Relaxed structures from a DFT study of an As vacancy near the interface of pseudomorphic In0.5Ga0.5As on InP(001)

They can include metastable forms and reference structures, such as a clean host or a free molecule. Learned potentials proposed many of the starting structures, and made any amorphous part.

A periodic cell (As55Ga24In72P40, charge +3), relaxed in HSE06:
191
Lattice="11.8138 0 0 0 11.8138 0 0 0 35.5036" pbc="T T T"
As 10.283 1.543 0.709
As 4.374 1.553 0.729
As 1.535 4.319 0.724
As 7.436 4.318 0.725
As 10.284 7.446 0.721
As 4.373 7.454 0.721
As 1.535 10.228 0.717
As 7.436 10.227 0.715
In 0.004 5.883 2.137
In 5.895 5.88 2.136
In 0.015 11.807 2.122
In 5.916 11.799 2.13
Ga 2.956 2.941 2.186
Ga 8.855 2.912 2.161
Ga 2.948 8.836 2.171
Ga 8.846 8.823 2.159
As 10.22 4.394 3.622
As 1.6 7.339 3.646
As 7.498 7.334 3.64
As 4.314 10.339 3.627
As 10.215 10.335 3.601
As 1.598 1.437 3.653
As 7.501 1.437 3.653
As 4.309 4.431 3.657
In 11.795 8.85 5.021
In 0.002 2.934 5.083
In 5.901 2.932 5.085
Ga 8.836 5.821 5.057
Ga 2.95 5.887 5.116
In 5.882 8.825 5.053
Ga 2.987 11.808 5.091
Ga 8.873 11.767 5.06
As 10.261 7.294 6.502
As 1.611 10.264 6.545
As 10.176 1.446 6.604
As 4.329 1.463 6.601
As 1.584 4.407 6.592
As 7.487 4.398 6.593
As 4.321 7.37 6.589
As 7.474 10.341 6.575
Ga 8.544 8.487 7.69
In 0.319 0.281 7.786
Ga 2.985 2.972 8.048
In 5.896 5.882 8.048
Ga 8.866 2.977 8.076
In 11.805 5.859 8.063
Ga 2.989 8.853 8.054
In 5.878 11.787 8.088
As 7.481 1.488 9.531
As 4.327 4.429 9.546
As 10.22 4.423 9.548
As 1.619 7.349 9.493
As 4.295 10.33 9.548
As 1.628 1.532 9.606
As 7.481 7.383 9.564
Ga 2.993 0.013 11.025
In 11.81 3.006 11.047
Ga 2.981 5.894 11.031
Ga 8.862 5.881 11.004
In 5.876 8.884 11.025
In 5.894 2.983 11.056
In 0.313 8.592 11.326
Ga 8.548 0.375 11.399
As 4.322 1.482 12.508
As 1.585 4.473 12.506
As 7.484 4.476 12.504
As 4.325 7.385 12.497
As 10.173 7.398 12.489
As 7.47 10.344 12.52
As 1.611 10.435 12.544
As 10.27 1.554 12.591
Ga 2.95 2.977 13.965
Ga 8.839 3.038 14.02
In 5.899 5.931 14.029
In 11.812 5.929 14.03
Ga 2.981 8.874 13.987
Ga 8.87 8.904 14.018
In 5.881 0.037 14.059
In 11.8 0.014 14.098
As 4.308 4.416 15.441
As 1.596 7.441 15.442
As 7.498 7.438 15.446
As 1.602 1.541 15.456
As 7.5 1.54 15.453
As 10.22 4.451 15.474
As 4.312 10.323 15.468
As 10.214 10.323 15.49
Ga 2.949 0.027 16.91
Ga 8.847 0.036 16.917
Ga 2.954 5.922 16.892
Ga 8.854 5.948 16.917
In 0.004 2.98 16.982
In 5.896 2.98 16.978
In 0.012 8.869 16.993
In 5.912 8.877 16.986
As 4.365 1.4 18.376
As 10.272 1.407 18.375
As 7.444 4.55 18.372
As 1.544 4.553 18.374
As 4.362 7.301 18.368
As 10.273 7.31 18.387
As 1.543 10.455 18.378
As 7.445 10.458 18.38
In 2.95 2.972 19.947
In 8.855 2.975 19.948
In 2.954 8.874 19.947
In 5.901 0.018 19.997
In 11.81 0.019 19.992
In -0.001 5.921 19.997
In 5.901 5.923 19.991
In 8.858 8.883 19.953
P 1.469 1.513 21.419
P 7.376 1.514 21.42
P 4.435 4.422 21.421
P 10.342 4.422 21.422
P 1.47 7.42 21.421
P 7.374 7.419 21.418
P 4.435 10.327 21.421
P 10.344 10.333 21.423
In 2.949 0.01 22.886
In 8.857 0.013 22.888
In 5.903 2.965 22.924
In 11.81 2.963 22.925
In 2.951 5.917 22.887
In 8.856 5.919 22.886
In 5.904 8.87 22.925
In 11.812 8.871 22.924
P 4.423 1.477 24.36
P 10.331 1.477 24.362
P 1.481 4.445 24.36
P 7.388 4.446 24.36
P 4.424 7.384 24.361
P 10.33 7.384 24.36
P 1.481 10.352 24.361
P 7.388 10.352 24.36
In 5.904 0.004 25.835
In 11.811 0.004 25.836
In 2.95 2.958 25.835
In 8.857 2.958 25.835
In 5.904 5.911 25.836
In 11.81 5.911 25.835
In 2.95 8.864 25.835
In 8.857 8.865 25.834
P 1.475 1.478 27.299
P 7.381 1.477 27.299
P 4.431 4.431 27.299
P 10.338 4.431 27.299
P 1.474 7.384 27.299
P 7.381 7.384 27.299
P 4.431 10.338 27.299
P 10.337 10.338 27.299
In 5.904 2.951 28.764
In 11.811 2.951 28.765
In 2.95 5.904 28.765
In 8.857 5.904 28.765
In 5.904 8.858 28.765
In 11.811 8.858 28.764
In 2.951 11.811 28.765
In 8.858 11.811 28.765
P 4.425 1.478 30.237
P 10.332 1.477 30.238
P 1.481 4.417 30.237
P 7.388 4.417 30.237
P 4.424 7.385 30.238
P 10.331 7.384 30.236
P 1.481 10.324 30.236
P 7.388 10.323 30.237
In 2.951 2.944 31.713
In 8.857 2.943 31.713
In 5.904 5.897 31.676
In 11.811 5.898 31.676
In 8.856 8.848 31.712
In 2.95 8.851 31.713
In -0.001 11.805 31.677
In 5.904 11.805 31.675
P 1.472 1.443 33.179
P 7.375 1.442 33.179
P 4.435 4.439 33.178
P 10.342 4.439 33.176
P 1.47 7.349 33.178
P 7.376 7.348 33.179
P 4.435 10.348 33.177
P 10.344 10.341 33.174
In 0 2.942 34.604
In 5.902 2.938 34.608
In 5.9 8.843 34.603
In 11.811 8.843 34.607
In 8.859 11.792 34.646
In 2.95 5.891 34.654
In 8.855 5.885 34.654
In 2.956 11.802 34.656

A periodic cell (As55Ga24In72P40, charge +1), relaxed in HSE06:
191
Lattice="11.8138 0 0 0 11.8138 0 0 0 35.5036" pbc="T T T"
As 10.288 1.521 0.747
As 4.384 1.522 0.772
As 1.536 4.298 0.761
As 7.448 4.296 0.761
As 4.379 7.436 0.752
As 10.296 7.411 0.774
As 1.538 10.21 0.756
As 7.438 10.209 0.761
Ga 2.949 2.906 2.237
Ga 8.865 2.89 2.224
In 11.81 5.828 2.225
In 5.901 5.859 2.181
Ga 2.953 8.813 2.224
Ga 8.866 8.812 2.218
In 0.008 11.777 2.189
In 5.911 11.765 2.213
As 1.594 1.41 3.702
As 7.522 1.405 3.706
As 10.245 4.311 3.72
As 4.314 4.399 3.681
As 1.598 7.319 3.682
As 7.513 7.308 3.669
As 4.29 10.317 3.698
As 10.219 10.314 3.672
In 5.906 2.902 5.128
Ga 8.852 5.794 5.103
Ga 2.949 5.851 5.15
In 5.892 8.797 5.096
In 0.033 8.861 5.11
In 11.804 2.798 5.248
Ga 2.927 11.771 5.197
Ga 8.916 11.783 5.175
As 10.276 7.276 6.524
As 4.325 1.44 6.627
As 1.577 4.38 6.62
As 7.51 4.357 6.618
As 4.33 7.331 6.599
As 7.473 10.324 6.605
As 1.542 10.316 6.675
As 10.285 1.259 6.812
Ga 8.578 8.492 7.729
Ga 2.942 8.804 8.033
Ga 2.924 2.898 8.078
Ga 8.915 2.909 8.075
In 5.886 5.828 8.063
In 0.033 5.876 8.113
In 5.865 11.76 8.127
In 11.706 11.42 8.476
As 1.542 1.425 9.537
As 7.47 1.495 9.537
As 4.261 4.425 9.545
As 10.218 4.426 9.549
As 4.241 10.327 9.55
As 1.545 7.448 9.553
As 7.457 7.363 9.552
In 11.718 9.269 10.638
Ga 2.937 0.057 11.045
In 0.039 2.986 10.994
In 5.89 3.023 11.04
Ga 2.926 5.962 11.008
Ga 8.912 5.956 11.011
In 5.869 8.909 10.986
Ga 8.614 0.35 11.337
As 10.294 7.599 12.279
As 1.542 10.374 12.432
As 4.328 1.516 12.492
As 1.58 4.492 12.476
As 7.507 4.511 12.472
As 4.327 7.404 12.472
As 7.47 10.367 12.486
As 10.283 1.578 12.568
Ga 2.953 3.008 13.932
In 11.807 6.066 13.862
Ga 2.929 8.9 13.889
Ga 8.913 8.898 13.898
In 0.033 0.008 14.008
In 5.889 0.064 14.015
Ga 8.856 3.068 13.977
In 5.911 5.955 13.986
As 1.601 1.56 15.418
As 7.513 1.565 15.421
As 4.315 4.447 15.416
As 10.251 4.54 15.374
As 1.593 7.466 15.397
As 7.524 7.473 15.388
As 4.289 10.342 15.399
As 10.216 10.349 15.421
Ga 2.951 5.954 16.844
Ga 2.955 0.047 16.857
Ga 8.866 0.05 16.861
In 5.905 3.001 16.934
In 11.813 3.036 16.891
Ga 8.868 5.976 16.852
In 0.005 8.902 16.925
In 5.913 8.909 16.902
As 4.372 1.418 18.345
As 10.287 1.445 18.32
As 1.546 4.572 18.338
As 7.46 4.574 18.332
As 4.376 7.332 18.325
As 10.281 7.335 18.35
As 1.546 10.473 18.34
As 7.448 10.475 18.335
In 0.001 0.047 19.939
In 2.952 2.989 19.904
In 8.863 2.992 19.901
In 5.908 5.944 19.942
In 2.96 8.893 19.901
In 8.859 8.901 19.908
In 5.909 0.032 19.953
In 0.002 5.941 19.953
P 1.475 1.528 21.396
P 7.385 1.528 21.393
P 4.443 4.439 21.391
P 10.349 4.437 21.398
P 1.479 7.434 21.395
P 7.381 7.434 21.395
P 4.442 10.342 21.398
P 10.35 10.355 21.39
In 2.954 0.022 22.86
In 8.862 0.025 22.86
In 0.001 2.975 22.899
In 5.908 2.977 22.894
In 2.956 5.929 22.859
In 8.861 5.93 22.859
In 0.002 8.887 22.891
In 5.908 8.881 22.899
P 4.431 1.485 24.346
P 10.338 1.485 24.35
P 1.489 4.453 24.348
P 7.394 4.452 24.348
P 4.431 7.391 24.349
P 10.339 7.394 24.344
P 1.487 10.36 24.348
P 7.395 10.36 24.347
In 0.001 0.008 25.827
In 5.908 0.009 25.826
In 2.955 2.961 25.826
In 8.861 2.962 25.827
In 0.001 5.916 25.825
In 5.908 5.915 25.827
In 2.954 8.868 25.826
In 8.862 8.869 25.825
P 1.481 1.478 27.299
P 7.388 1.478 27.299
P 4.437 4.431 27.299
P 10.345 4.431 27.299
P 1.481 7.385 27.299
P 7.388 7.385 27.298
P 4.437 10.338 27.299
P 10.344 10.338 27.299
In 0.001 2.946 28.775
In 5.908 2.948 28.774
In 2.955 5.901 28.775
In 8.861 5.901 28.774
In 0.001 8.855 28.773
In 5.908 8.854 28.774
In 2.954 11.808 28.775
In 8.862 11.808 28.775
P 4.431 1.471 30.249
P 1.488 4.41 30.25
P 10.337 7.377 30.248
P 7.395 10.316 30.25
P 10.339 1.468 30.253
P 7.394 4.41 30.25
P 4.431 7.377 30.251
P 1.487 10.317 30.25
In 2.955 2.933 31.741
In 8.86 2.933 31.741
In 0.001 5.887 31.702
In 5.907 5.885 31.707
In 2.954 8.84 31.741
In 8.862 8.838 31.74
In 0.001 11.79 31.71
In 5.908 11.795 31.702
P 1.479 1.429 33.204
P 7.381 1.428 33.203
P 4.441 4.423 33.207
P 10.348 4.426 33.2
P 1.475 7.334 33.202
P 7.384 7.335 33.204
P 4.441 10.334 33.2
P 10.349 10.322 33.209
In 0.002 2.923 34.648
In 5.907 8.83 34.647
In 5.906 2.917 34.657
In 2.95 5.872 34.699
In 8.862 5.871 34.699
In 0.001 8.816 34.66
In 2.96 11.782 34.701
In 8.858 11.776 34.695

A periodic cell (As55Ga24In72P40, charge -1), relaxed in HSE06:
191
Lattice="11.8138 0 0 0 11.8138 0 0 0 35.5036" pbc="T T T"
As 10.272 1.503 0.746
As 4.355 1.516 0.776
As 1.516 4.286 0.765
As 7.429 4.299 0.756
As 4.362 7.433 0.752
As 10.276 7.404 0.794
As 1.5 10.213 0.753
As 7.407 10.208 0.785
Ga 8.847 2.886 2.223
In 5.888 5.86 2.202
Ga 2.921 8.814 2.224
In 11.779 11.755 2.229
Ga 2.924 2.896 2.265
In 11.786 5.802 2.256
Ga 8.847 8.816 2.259
In 5.857 11.755 2.257
As 1.555 1.403 3.718
As 7.484 1.427 3.683
As 10.221 4.28 3.729
As 4.298 4.393 3.687
As 1.6 7.295 3.664
As 7.488 7.303 3.682
As 4.211 10.309 3.715
As 10.19 10.306 3.716
Ga 8.861 5.8 5.128
In 0.015 8.78 5.126
In 5.852 8.804 5.104
In 5.883 2.901 5.162
Ga 2.939 5.841 5.177
Ga 8.816 11.8 5.195
In 11.777 2.78 5.301
Ga 2.848 11.758 5.259
As 10.204 7.289 6.524
As 7.418 10.295 6.545
As 4.279 1.452 6.642
As 1.574 4.371 6.644
As 7.49 4.37 6.628
As 4.31 7.333 6.617
As 1.432 10.29 6.731
As 10.237 1.228 6.831
Ga 9.133 9.084 7.929
Ga 8.908 2.919 8.076
In 11.811 5.916 8.057
In 5.988 5.955 8.103
Ga 2.914 8.819 8.051
In 5.871 11.743 8.06
Ga 2.892 2.882 8.155
In 11.199 10.958 8.447
As 1.431 1.28 9.38
As 7.645 7.532 9.426
As 7.474 1.471 9.528
As 10.232 4.435 9.546
As 4.317 4.464 9.514
As 4.268 10.321 9.546
As 1.534 7.434 9.569
In 0.004 9.284 10.791
In 0.102 2.934 10.888
Ga 8.9 6.024 10.941
In 5.947 8.864 10.912
Ga 2.911 0.088 10.953
In 5.911 3.032 11.017
Ga 2.957 5.951 10.989
Ga 8.671 0.33 11.307
As 10.316 7.583 12.309
As 1.59 4.468 12.442
As 7.542 4.529 12.44
As 4.362 7.42 12.449
As 4.33 1.518 12.453
As 10.32 1.601 12.54
As 1.654 10.411 12.505
As 7.49 10.363 12.471
In 0.022 6.045 13.839
Ga 2.972 3.009 13.898
Ga 8.889 3.081 13.939
In 5.933 5.954 13.945
Ga 3.006 8.908 13.908
Ga 8.929 8.901 13.886
In 0.052 0.027 13.987
In 5.906 0.071 13.963
As 1.628 1.567 15.418
As 7.534 1.571 15.394
As 4.335 4.451 15.399
As 10.275 4.538 15.377
As 1.628 7.457 15.384
As 7.54 7.468 15.384
As 4.348 10.357 15.423
As 10.239 10.358 15.414
Ga 2.98 0.052 16.846
Ga 8.883 0.059 16.837
Ga 2.974 5.952 16.829
Ga 8.888 5.977 16.837
In 0.023 3.037 16.88
In 5.927 3.002 16.901
In 0.033 8.899 16.893
In 5.954 8.909 16.903
As 4.395 1.428 18.343
As 10.304 1.448 18.318
As 1.566 4.575 18.34
As 7.475 4.573 18.326
As 4.397 7.334 18.324
As 10.303 7.342 18.342
As 1.564 10.472 18.333
As 7.48 10.482 18.342
In 0.015 0.043 19.924
In 5.925 0.033 19.942
In 2.969 2.99 19.895
In 8.876 2.993 19.889
In 0.016 5.944 19.941
In 5.924 5.941 19.931
In 2.974 8.892 19.889
In 8.883 8.902 19.901
P 1.487 1.527 21.394
P 7.398 1.53 21.395
P 4.456 4.441 21.395
P 10.36 4.439 21.396
P 1.491 7.436 21.396
P 7.396 7.435 21.393
P 4.454 10.344 21.396
P 10.367 10.357 21.396
In 2.963 0.02 22.853
In 8.871 0.024 22.856
In 0.01 2.974 22.89
In 5.918 2.975 22.891
In 2.965 5.928 22.855
In 8.87 5.929 22.854
In 0.013 8.885 22.89
In 5.918 8.879 22.891
P 4.436 1.485 24.347
P 1.494 4.452 24.348
P 7.401 4.453 24.349
P 4.437 7.392 24.349
P 10.345 7.394 24.346
P 7.401 10.36 24.348
P 10.344 1.486 24.351
P 1.495 10.361 24.35
In 0.003 0.006 25.828
In 5.909 0.005 25.827
In 2.956 2.958 25.827
In 8.864 2.96 25.827
In 0.003 5.912 25.826
In 5.91 5.912 25.827
In 2.958 8.866 25.827
In 8.864 8.866 25.826
P 1.48 1.477 27.301
P 7.387 1.477 27.299
P 4.436 4.43 27.3
P 10.344 4.429 27.301
P 1.481 7.383 27.299
P 7.387 7.383 27.3
P 4.435 10.337 27.301
P 10.343 10.337 27.3
In 5.904 2.944 28.78
In 11.809 2.941 28.784
In 2.951 5.898 28.781
In 8.856 5.895 28.781
In 5.902 8.849 28.781
In 11.811 8.85 28.779
In 2.947 11.803 28.783
In 8.856 11.805 28.781
P 4.423 1.469 30.249
P 1.48 4.408 30.25
P 10.331 7.373 30.248
P 7.385 10.315 30.249
P 10.329 1.466 30.256
P 7.386 4.408 30.254
P 4.423 7.375 30.255
P 1.477 10.313 30.254
In 5.896 5.881 31.722
In 11.803 5.881 31.715
In 8.849 8.834 31.746
In 5.895 11.789 31.714
In 11.798 11.781 31.724
In 2.944 2.929 31.751
In 8.848 2.928 31.758
In 2.942 8.835 31.757
P 1.464 1.424 33.199
P 7.364 1.423 33.207
P 4.426 4.418 33.209
P 10.335 4.422 33.205
P 1.459 7.33 33.206
P 7.373 7.335 33.204
P 4.427 10.331 33.205
P 10.326 10.315 33.211
In 5.887 2.909 34.676
In 11.799 2.909 34.663
In 2.932 5.865 34.719
In 8.849 5.873 34.717
In 5.896 8.827 34.666
In 11.787 8.805 34.679
In 2.934 11.777 34.716
In 8.831 11.763 34.719

A periodic cell (As55Ga24In72P40, charge -3), relaxed in HSE06:
191
Lattice="11.8138 0 0 0 11.8138 0 0 0 35.5036" pbc="T T T"
As 4.419 1.514 0.773
As 10.326 1.501 0.76
As 1.567 4.297 0.762
As 7.476 4.294 0.774
As 4.414 7.422 0.76
As 10.323 7.416 0.777
As 1.569 10.209 0.774
As 7.487 10.2 0.76
In 5.946 5.865 2.239
In 5.964 11.759 2.236
Ga 2.986 2.902 2.263
Ga 8.903 2.88 2.258
In 0.035 5.839 2.251
Ga 3.002 8.811 2.265
Ga 8.905 8.811 2.274
In 0.038 11.762 2.256
As 1.644 1.413 3.715
As 7.559 1.398 3.719
As 10.275 4.328 3.703
As 4.349 4.389 3.695
As 1.631 7.325 3.691
As 7.554 7.31 3.708
As 4.388 10.282 3.698
As 10.251 10.301 3.72
In 5.947 2.893 5.18
Ga 8.923 5.808 5.171
Ga 2.987 5.858 5.185
In 0.039 8.806 5.207
In 5.994 8.819 5.226
Ga 3.021 11.745 5.184
In 0.027 2.84 5.258
Ga 8.91 11.759 5.262
As 4.377 1.412 6.65
As 1.623 4.39 6.641
As 7.546 4.353 6.641
As 4.359 7.326 6.621
As 10.269 7.262 6.601
As 1.664 10.291 6.614
As 7.604 10.247 6.725
As 10.324 1.318 6.769
Ga 2.99 2.917 8.109
Ga 8.92 2.879 8.141
In 5.911 5.823 8.104
Ga 2.935 8.754 8.124
In 0.112 5.935 8.172
Ga 9.045 8.731 8.226
In 5.979 11.754 8.158
In 0.074 11.532 8.338
As 1.61 1.486 9.548
As 7.437 7.337 9.537
As 7.587 1.398 9.639
As 4.312 4.402 9.571
As 10.227 4.454 9.56
As 4.285 10.328 9.553
As 1.435 7.59 9.69
In 10.55 9.846 10.141
Ga 2.881 5.999 10.916
In 5.935 2.928 11.022
In 11.803 2.949 11.014
Ga 8.865 5.986 11.036
In 5.894 8.872 11.012
Ga 2.869 11.779 11.065
Ga 8.976 11.716 11.197
As 10.277 7.687 12.197
As 1.334 10.218 12.229
As 1.551 4.512 12.445
As 4.276 1.499 12.482
As 7.477 4.485 12.482
As 4.266 7.41 12.466
As 10.216 1.555 12.582
As 7.37 10.393 12.569
In 11.746 6.118 13.765
Ga 8.836 8.869 13.837
Ga 2.82 8.969 13.78
Ga 2.909 3.017 13.888
In 5.866 5.959 13.936
In 0.055 11.792 13.875
In 5.812 0.057 14.02
Ga 8.851 3.055 13.951
As 1.565 1.541 15.391
As 7.482 1.558 15.419
As 4.28 4.447 15.405
As 10.223 4.568 15.357
As 1.56 7.47 15.359
As 7.479 7.454 15.395
As 4.202 10.34 15.404
As 10.188 10.355 15.364
Ga 2.904 0.049 16.837
Ga 8.85 0.034 16.806
In 11.78 3.037 16.822
Ga 2.907 5.962 16.795
Ga 8.836 5.974 16.829
In 5.861 8.913 16.849
In 11.775 8.909 16.85
In 5.878 2.998 16.895
As 4.342 1.419 18.342
As 10.262 1.445 18.302
As 1.514 4.563 18.32
As 7.429 4.568 18.335
As 4.34 7.33 18.316
As 10.256 7.345 18.34
As 1.496 10.464 18.337
As 7.419 10.466 18.316
In 5.89 0.03 19.918
In 11.782 0.05 19.911
In 2.927 2.994 19.873
In 8.842 2.986 19.869
In 5.88 5.948 19.912
In 11.792 5.942 19.914
In 2.928 8.896 19.867
In 8.832 8.904 19.875
P 1.456 1.526 21.394
P 7.368 1.522 21.392
P 4.422 4.439 21.392
P 10.331 4.434 21.392
P 1.458 7.429 21.393
P 7.361 7.431 21.393
P 4.423 10.34 21.392
P 10.325 10.353 21.393
In 2.941 0.022 22.837
In 8.846 0.024 22.846
In 2.94 5.931 22.841
In 8.847 5.929 22.837
In 5.894 2.976 22.873
In 11.801 2.977 22.879
In 5.892 8.882 22.879
In 11.799 8.887 22.871
P 4.422 1.482 24.345
P 1.479 4.45 24.348
P 7.385 4.449 24.346
P 4.421 7.388 24.349
P 10.328 7.391 24.343
P 1.478 10.357 24.346
P 7.384 10.356 24.35
P 10.329 1.483 24.35
In 5.903 0.009 25.819
In 11.811 0.008 25.82
In 2.951 2.961 25.818
In 8.857 2.962 25.82
In 5.904 5.914 25.819
In 11.81 5.917 25.817
In 2.949 8.869 25.818
In 8.857 8.868 25.818
P 1.483 1.474 27.299
P 7.389 1.474 27.3
P 4.438 4.427 27.299
P 10.346 4.428 27.298
P 1.482 7.381 27.299
P 7.389 7.381 27.299
P 4.438 10.335 27.299
P 10.345 10.334 27.299
In 0.007 2.947 28.779
In 5.914 2.947 28.779
In 2.96 5.901 28.779
In 8.867 5.899 28.778
In 0.007 8.854 28.779
In 5.914 8.854 28.779
In 2.961 11.807 28.779
In 8.868 11.807 28.78
P 10.35 7.371 30.249
P 1.501 10.312 30.249
P 4.442 1.466 30.25
P 10.35 1.466 30.252
P 1.498 4.407 30.251
P 7.406 4.406 30.25
P 4.442 7.374 30.251
P 7.406 10.312 30.252
In 0.017 5.886 31.722
In 5.925 5.885 31.72
In 0.02 11.791 31.72
In 5.924 11.793 31.722
In 2.971 2.932 31.756
In 8.877 2.932 31.758
In 2.971 8.84 31.758
In 8.879 8.836 31.756
P 1.5 1.424 33.204
P 7.405 1.424 33.206
P 4.464 4.418 33.204
P 10.368 4.42 33.207
P 1.497 7.333 33.206
P 7.406 7.33 33.205
P 4.462 10.328 33.206
P 10.376 10.318 33.201
In 0.026 2.916 34.679
In 5.934 2.919 34.683
In 2.98 5.87 34.723
In 8.886 5.871 34.732
In 0.029 8.822 34.69
In 5.936 8.826 34.679
In 2.981 11.78 34.731
In 8.893 11.77 34.716

A periodic cell (As55Ga24In72P40, charge +2, net moment 1 μB), relaxed in HSE06:
191
Lattice="11.8138 0 0 0 11.8138 0 0 0 35.5036" pbc="T T T"
As 4.379 1.534 0.75
As 10.284 1.529 0.728
As 1.534 4.306 0.741
As 7.442 4.305 0.742
As 4.375 7.444 0.736
As 10.29 7.425 0.748
As 1.536 10.216 0.736
As 7.435 10.216 0.739
Ga 2.952 2.921 2.208
Ga 8.858 2.899 2.193
In 11.812 5.849 2.181
In 5.898 5.867 2.156
Ga 2.95 8.823 2.197
Ga 8.856 8.817 2.188
In 0.009 11.788 2.155
In 5.91 11.778 2.174
As 10.214 10.324 3.639
As 1.595 1.42 3.674
As 7.509 1.419 3.679
As 10.232 4.346 3.674
As 4.311 4.412 3.666
As 1.598 7.324 3.659
As 7.506 7.319 3.651
As 4.297 10.325 3.668
In 5.902 2.914 5.105
Ga 8.842 5.806 5.078
Ga 2.951 5.868 5.129
In 0.003 8.846 5.061
In 5.891 8.81 5.073
Ga 2.952 11.794 5.147
Ga 8.892 11.777 5.122
In 0 2.859 5.167
As 10.265 7.281 6.512
As 4.327 1.449 6.615
As 1.581 4.392 6.601
As 7.497 4.375 6.603
As 4.333 7.345 6.588
As 1.581 10.273 6.603
As 7.474 10.33 6.592
As 10.234 1.352 6.707
Ga 8.571 8.495 7.718
Ga 2.974 8.819 8.035
Ga 2.952 2.933 8.056
Ga 8.888 2.94 8.072
In 0.008 5.861 8.081
In 5.892 5.85 8.056
In 5.873 11.771 8.109
In 0.075 11.714 8.175
As 7.475 1.492 9.534
As 4.287 4.428 9.546
As 10.215 4.425 9.548
As 1.589 7.389 9.506
As 4.263 10.329 9.548
As 1.592 1.489 9.587
As 7.466 7.373 9.557
In 0.082 8.975 10.937
Ga 2.973 0.045 11.041
In 0.014 3.003 11.028
In 5.894 3.007 11.046
Ga 2.95 5.932 11.026
Ga 8.884 5.923 11.009
In 5.873 8.901 11.003
Ga 8.598 0.351 11.352
As 10.235 7.503 12.38
As 4.333 1.506 12.504
As 1.583 4.487 12.495
As 7.495 4.496 12.489
As 4.326 7.399 12.483
As 1.586 10.423 12.497
As 7.471 10.359 12.5
As 10.274 1.569 12.579
In 11.812 6.01 13.941
Ga 2.953 8.883 13.935
In 5.891 0.053 14.036
Ga 2.953 2.996 13.95
Ga 8.847 3.056 13.998
In 5.905 5.946 14.007
Ga 8.889 8.902 13.953
In 0.007 0.022 14.056
As 1.602 1.557 15.44
As 7.508 1.557 15.439
As 4.311 4.436 15.43
As 10.236 4.505 15.419
As 1.594 7.459 15.422
As 7.51 7.46 15.416
As 4.298 10.338 15.429
As 10.213 10.339 15.452
Ga 2.952 0.041 16.882
Ga 8.857 0.045 16.888
In 11.812 3.018 16.935
Ga 2.952 5.942 16.869
Ga 8.86 5.966 16.883
In 5.91 8.898 16.941
In 5.901 2.994 16.956
In 0.007 8.892 16.958
As 10.28 1.43 18.346
As 4.369 7.321 18.346
As 4.368 1.413 18.36
As 1.544 4.567 18.357
As 7.453 4.566 18.351
As 10.276 7.327 18.367
As 1.544 10.468 18.359
As 7.446 10.47 18.356
In 2.95 2.983 19.925
In 8.859 2.986 19.924
In 2.956 8.887 19.924
In 8.857 8.895 19.929
In 5.904 0.028 19.974
In 11.812 0.037 19.964
In -0.001 5.935 19.975
In 5.905 5.937 19.965
P 1.472 1.523 21.408
P 7.38 1.524 21.406
P 4.439 4.434 21.405
P 10.345 4.432 21.409
P 1.474 7.43 21.408
P 7.377 7.429 21.406
P 4.438 10.338 21.409
P 10.347 10.347 21.405
In 2.952 0.018 22.872
In 8.859 0.021 22.873
In 5.905 2.973 22.908
In 11.812 2.972 22.912
In 2.953 5.925 22.872
In 8.858 5.926 22.872
In -0.001 8.882 22.907
In 5.905 8.878 22.911
P 4.427 1.483 24.353
P 10.334 1.483 24.355
P 1.485 4.451 24.354
P 7.391 4.451 24.354
P 4.427 7.389 24.355
P 10.335 7.391 24.351
P 1.484 10.358 24.354
P 7.391 10.358 24.353
In 5.905 0.008 25.83
In 11.812 0.007 25.831
In 2.952 2.961 25.83
In 8.858 2.962 25.83
In 5.905 5.914 25.831
In 11.812 5.915 25.829
In 2.952 8.868 25.83
In 8.859 8.868 25.829
P 1.477 1.479 27.298
P 7.385 1.478 27.299
P 4.434 4.432 27.298
P 10.341 4.432 27.298
P 1.477 7.385 27.298
P 7.385 7.386 27.298
P 4.434 10.339 27.298
P 10.34 10.339 27.298
In 5.905 2.95 28.768
In 11.812 2.949 28.77
In 2.952 5.903 28.769
In 8.858 5.902 28.769
In 5.905 8.856 28.769
In 11.812 8.857 28.768
In 2.951 11.81 28.769
In 8.859 11.81 28.77
P 4.427 1.475 30.242
P 10.335 1.472 30.245
P 1.484 4.413 30.243
P 7.39 4.413 30.243
P 4.427 7.381 30.244
P 10.334 7.381 30.241
P 1.483 10.32 30.243
P 7.391 10.32 30.243
In 2.952 2.938 31.726
In 8.858 2.938 31.726
In 5.905 5.891 31.691
In 11.812 5.892 31.688
In 2.951 8.845 31.726
In 8.858 8.843 31.726
In -0.001 11.796 31.693
In 5.905 11.799 31.688
P 1.474 1.435 33.191
P 7.378 1.434 33.19
P 4.438 4.43 33.193
P 10.345 4.432 33.188
P 1.472 7.341 33.189
P 7.38 7.34 33.191
P 4.437 10.34 33.188
P 10.346 10.331 33.192
In -0.001 2.93 34.625
In 5.904 2.926 34.632
In 5.902 8.835 34.624
In 11.812 8.827 34.633
In 2.949 5.88 34.676
In 8.858 5.877 34.676
In 2.956 11.79 34.677
In 8.857 11.783 34.671
